First-principles data

[ωB97M-V/SMD//B3LYP-D4] third transition state in the aqueous cleavage of the Zn-O bond of Zn(OH)(H2O)2-OZn(OH)(H2O)2 (a cluster model of an oxide of In, Ga, Zn or Sn, such as IGZO or ITO) by HF2⁻, 3 further explicit waters, etchant at 1 mol/L, a path on which the metal first binds the new group; at this point: Zn-O forms and Zn-O breaks: Wiberg bond index (WBI) for the Zn-O bond to the departing group = 0.05, charge of the central Zn in Knizia's intrinsic atomic orbital scheme = 1.57 e, charge of the departing O atom in the intrinsic atomic orbital basis = -1.05 e, Zn-O WBO (bond being formed) = 0.08